Computed values

the reaction CH2CH* → CH2C* + H* on Hf/N-terminated HfN(100) by optB88-vdW//rev-vdW-DF2 (remark: not checked against measurements) → reaction energy (each species adsorbed separately) 0.59 eV
gaseous ZnCl2(NCMe), name: (acetonitrile)dichlorozinc by binary-encounter-Bethe (BEB) theory on G0W0 levels//ωB97X-D3(BJ) (remark: not checked against measurements) → total electron-impact ionization cross section at 12 eV 0.620 Å², total electron-impact ionization cross section at 15 eV 2.52 Å², total electron-impact ionization cross section at 20 eV 5.70 Å², total electron-impact ionization cross section at 30 eV 10.3 Å², total electron-impact ionization cross section at 50 eV 14.4 Å², total electron-impact ionization cross section at 70 eV 15.4 Å²
Bi atom occupying an Ru site in amorphous Ru72B28, average over sites by RPBE on r2SCAN geometries (remark: not checked against measurements; a learned potential made the glass) → substitution energy (against bulk Bi and bulk Ru) 2.10 eV
aqueous reaction between SiF3(Si(GeH3)2(SiH3)) and H2O yielding SiF3(OH) plus SiH(GeH3)2(SiH3), undissociated species, c = 1 mol/L, pure H2O as implicit solvent only by ωB97M-V/C-PCM//B3LYP-D4 (remark: checked against only a few measurements) → Gibbs energy of reaction at 25 °C -112.5 kJ/mol